Computed values

At the r2SCAN level, orthorhombic CaTa₄N₆ in Cmcm shows a ρλ figure of merit along the worst transport axis of 223 ×10⁻¹⁶ Ω m².
According to r2SCAN, tetragonal CrAu₈ in I4/mmm has a ρλ figure of merit along the worst transport axis of 13.3 ×10⁻¹⁶ Ω m² and a current spin polarisation P of -7 %.
At the r2SCAN level, hexagonal Ca₃PtGa₃Ge₂ in P6̄2m shows a ρλ figure of merit along the worst transport axis of 32.7 ×10⁻¹⁶ Ω m².
At the r2SCAN level, Sc3Co7Ga2 in R-3m shows a ρλ figure of merit along the worst transport axis of 26.2 ×10⁻¹⁶ Ω m².
According to r2SCAN, tetragonal Hf₇Bi in I4/mmm has a ρλ figure of merit along the worst transport axis of 21.7 ×10⁻¹⁶ Ω m².
At the r2SCAN level, monoclinic Y₂Co₂Zn₃ in C2/m shows a ρλ figure of merit along the worst transport axis of 55.8 ×10⁻¹⁶ Ω m².
According to r2SCAN, tetragonal Mn₅Si₃ in I4mm has a ρλ figure of merit along the worst transport axis of 39.9 ×10⁻¹⁶ Ω m².
According to r2SCAN, monoclinic Ti₆Ni₅Ir in C2/m has a ρλ figure of merit along the worst transport axis of 35.5 ×10⁻¹⁶ Ω m².
At the r2SCAN level, tetragonal Pt₉Al₂Sn in P4/mmm shows a ρλ figure of merit along the worst transport axis of 31.1 ×10⁻¹⁶ Ω m².
At the r2SCAN level, Sc6P2O in P21/c shows a ρλ figure of merit along the worst transport axis of 40.0 ×10⁻¹⁶ Ω m².
At the r²SCAN+rVV10 level, rhombohedral Sr₈PtN₄ in R3̄m shows a ρλ figure of merit along the worst transport axis of 294 ×10⁻¹⁶ Ω m².
At the r2SCAN level, hexagonal Co₃Ni₃Ir in P6₃/m shows a ρλ figure of merit along the worst transport axis of 14.7 ×10⁻¹⁶ Ω m² and a current spin polarisation P of 58 %.
According to r2SCAN, tetragonal Ca₂Rh₃PtSb₄ in P4̄m2 has a ρλ figure of merit along the worst transport axis of 39.5 ×10⁻¹⁶ Ω m².
According to r2SCAN, V4AgGaC2 in P-6m2 has a ρλ figure of merit along the worst transport axis of 36.1 ×10⁻¹⁶ Ω m².
At the r2SCAN level, Ti2Cr4Ga3C3 in C2/c shows a ρλ figure of merit along the worst transport axis of 83.1 ×10⁻¹⁶ Ω m².
According to r2SCAN, hexagonal NaZn₅ in P6/mmm has a ρλ figure of merit along the worst transport axis of 14.4 ×10⁻¹⁶ Ω m².
At the r2SCAN level, hexagonal AlTi₃N₂ in P6₃/mmc shows a ρλ figure of merit along the worst transport axis of 31.4 ×10⁻¹⁶ Ω m².
According to r2SCAN, orthorhombic Ba₂Pd₅Ga₃ in Ibam has a ρλ figure of merit along the worst transport axis of 39.4 ×10⁻¹⁶ Ω m².
At the r2SCAN level, rhombohedral Zr₆CN₃ in R3 shows a ρλ figure of merit along the worst transport axis of 20.4 ×10⁻¹⁶ Ω m².
At the r2SCAN level, orthorhombic Ba₃Pb₅ in Cmcm shows a ρλ figure of merit along the worst transport axis of 47.2 ×10⁻¹⁶ Ω m².
At the r2SCAN level, Ti2PdPt2 in P4/mbm shows a ρλ figure of merit along the worst transport axis of 26.5 ×10⁻¹⁶ Ω m².
According to r2SCAN, monoclinic La₂Ir₃Al₉ in C2/c has a ρλ figure of merit along the worst transport axis of 48.5 ×10⁻¹⁶ Ω m².
According to r²SCAN+rVV10, orthorhombic Cs₂Li₂VTe₄ in C222 has a ρλ figure of merit along the worst transport axis of 528 ×10⁻¹⁶ Ω m² and a current spin polarisation P of 100 %.
At the r2SCAN level, TaNb6W5 in Immm shows a ρλ figure of merit along the worst transport axis of 7.81 ×10⁻¹⁶ Ω m².
According to r²SCAN+rVV10, monoclinic Pt₂CrSe₆ in C2/m has a ρλ figure of merit along the worst transport axis of 54.6 ×10⁻¹⁶ Ω m² and a current spin polarisation P of 23 %.
At the r2SCAN level, tetragonal Y₅Pd₂In in I4/mcm shows a ρλ figure of merit along the worst transport axis of 27.3 ×10⁻¹⁶ Ω m² and a current spin polarisation P of -7 %.
At the r2SCAN level, hexagonal Sc₂Ru₃Si in P6₃/mmc shows a ρλ figure of merit along the worst transport axis of 18.3 ×10⁻¹⁶ Ω m² and a current spin polarisation P of -30 %.
According to r2SCAN, monoclinic YPdAl in P2₁/m has a ρλ figure of merit along the worst transport axis of 51.9 ×10⁻¹⁶ Ω m².
At the r2SCAN level, orthorhombic LaRuSn in Pnma shows a ρλ figure of merit along the worst transport axis of 26.3 ×10⁻¹⁶ Ω m².
At the r2SCAN level, orthorhombic Y₂CuGa₃ in Pmm2 shows a ρλ figure of merit along the worst transport axis of 21.8 ×10⁻¹⁶ Ω m².
At the r2SCAN level, hexagonal Cu₃Zn₂Si in P6₃/mmc shows a ρλ figure of merit along the worst transport axis of 15.1 ×10⁻¹⁶ Ω m².
According to r2SCAN, orthorhombic Ca₂Rh₂Ge in Fdd2 has a ρλ figure of merit along the worst transport axis of 42.1 ×10⁻¹⁶ Ω m².